## MgIn2GeO6 in P-6m2, #187, at 2 GPa
LDA results
computed minimum direct band gap: 0.433 eV

## Ca3AsSb in Pmm2, #25, +1% biaxial strain in the (001) plane
GW (G0W0 from PBE) results
computed minimum direct band gap: 1.617 eV

## ordered CdS0.25Se0.75 in Cm, #8, +3% uniaxial strain along [010]
HSE06 results
computed minimum direct band gap: 1.674 eV

## rock-salt CsCl in Fm-3m, +1% biaxial strain in the (001) plane
HSE06@PBE results
computed minimum direct band gap: 6.274 eV
lab value: unstrained CsCl (Pm-3m): band gap 8.3 eV

## LiBiSn2O6 in R3, #146, at 2 GPa
HSE06@PBE results
computed minimum direct band gap: 4.248 eV

## hexagonal-diamond Ge in P63/mmc, +3.6% biaxial strain in the (10-10) plane
HSE06 results
computed minimum direct band gap: 0.308 eV

## ordered InSe0.5S0.5 in Pm, #6, -3% uniaxial strain along [100], other dimensions held
HSE06@PBE results
computed minimum direct band gap: 1.406 eV

## HfZr2O6 in C2, #5, on the lattice of HfTi2O6
B3LYP results
computed minimum direct band gap: 6.670 eV

## GaAlN2 in P3m1
HSE06 results
computed minimum direct band gap: 4.007 eV

## ZrSnS2Se2 in P3m1, #156
LDA results
computed minimum direct band gap: 1.170 eV

## Bi2O3 in Fd-3m, +1% biaxial strain in the (111) plane, other dimensions held
HSE06@PBE results
computed minimum direct band gap: 4.097 eV
lab value: unstrained Bi2O3 (β, tetragonal, P-421c): band gap 2.58 eV

## ordered Ge0.5Si2.5N4 in Pm, #6, +0.75% biaxial strain in the (001) plane
HSE06@PBE results
computed minimum direct band gap: 5.549 eV